DFT results

r2SCAN+rVV10 predicts that the added Co atom (originally bonded to 4 Cl) carrying 1 NH3 on CoCl₂(101̄4) surface with one added formula unit of CoCl₂ (cell area 1.49 nm²) has a Bader charge of the Co atom of 1.17 e, a total Bader charge of the ligands of 0.14 e, an outward displacement of the Co atom of 0.55 Å, a length of the Co atom's shortest bond to the surface of 2.22 Å and a number of the Co atom's remaining bonds to the surface of 3.
RPBE on r2SCAN geometries gives Nb on the Ti site in tetragonal AlTiN₂ [I4₁/amd] (ordered phase of the alloy) (remark: not checked against measurements) a solution energy (against bulk Nb and bulk Ti) of 1.53 eV.
LAK on r2SCAN geometries gives an O atom (bonded to 2 Ga; to 1 In and 2 Ga without the defect; 3.69 Å from the defect) at an O vacancy holding one H (charge +1; as H on metal; the missing O was bonded to 2 In and 1 Ga; nearest metals Ga at 1.9 Å, In at 2.7 Å, Ga at 3.0 Å, Ga at 3.2 Å and In at 3.2 Å) in a-InGaO (In:Ga = 1:2) (remark: such values missed their lab check; a learned potential made the glass) a quadrupole coupling C_Q of ¹⁷O of 3.92 MHz.
RPBE on r2SCAN geometries gives the O PKA in IGZO (InGaZnO₄) (layered Ga/Zn-ordered structure (b < a < c), PKA bonded to 3 In and 1 Zn, 182-atom supercell at 0 K, recoil about 3° off [100], 60° from aiming at a bonded neighbour, passing 0.9 Å from the In atom 3.9 Å ahead, one trajectory after a 14.3 eV recoil) (remark: not checked against measurements; may depend on the k-points and the cell's size) a potential energy over the perfect crystal's (at the trajectory's highest frame) of 10.82 eV.